Compound & Space group & System & Theory & Result \\
\hline
BaPdZnAl & R3m & (11-20) surface, 8.7 Å film & DFT-r2SCAN & mean distance to the nearest neighbour 2.706 Å; distance between the film's outermost nuclei 7.764 Å; shortest distance between two atoms 2.441 Å \\
rhombohedral Bi$_{2}$Te$_{3}$ & - & free-standing 2D crystal, 1 layer thick & r²SCAN+D3(BJ) & mean distance to the nearest neighbour 3.095 Å; height between the outermost atoms 7.553 Å; lattice constant a 4.371 Å \\